bismuth at the Σ9 (221)[1-10] symmetric tilt grain boundary in bcc molybdenum (Mo substitutional site, 0.8 Å off the boundary plane, 1 solute/0.89 nm²) was studied in r²SCAN (remark: this method missed its lab check), where its segregation energy from a substitutional site in bulk Mo (negative if bound) equals -1.22 eV.